Computed values

a learned potential (on structures that it relaxed and DFT didn't) run on Li2FeScO4 [#119], ion: O, by: vacancy, directions: 1 finished: O vacancy migration barrier along the lowest-energy path (machine-learning potential) = 1.17 eV
a learned potential (on structures that it relaxed and DFT didn't) run on α-PbO2-type SnO2, ion: O, by: vacancy, directions: 1 finished: O vacancy migration barrier along the lowest-energy path (machine-learning potential) = 1.32 eV